crystal  symmetry  system  method  remark  result
amorphous InGaZnO4  -  O atom (bonded to 1 In and 3 Zn; 2.65 Å from the defect) at an O vacancy holding one H (charge -1; as H on metal; the missing O was bonded to 1 In and 3 Zn; nearest metals Zn at 1.7 Å, Zn at 1.9 Å, Zn at 2.6 Å, In at 3.1 Å and Ga at 3.3 Å)  HSE06 on r²SCAN geometries  such values missed their lab check; a learned potential made the glass; metals trap two of the electrons, and in HSE06 such forms are almost never as stable as charge +1  C_Q(¹⁷O) -1.70 MHz
alpha-quartz silica  P3221  substitutional aluminum on the silicon site, charge 0, spin 1/2, about C1 symmetry, nucleus: Si with 4 O at 1.60 to 1.62 Å, 3.99 Å from the atom with the most spin  r²SCAN on HSE06 geometries  HSE06, which gave the structure, may spread the hole too far; the isotropic part lacks core polarization  ²⁹Si isotropic hf coupling (A_xx + A_yy + A_zz)/3 10.2 MHz; b(²⁹Si) (A∥ = a + 2b) -0.60 MHz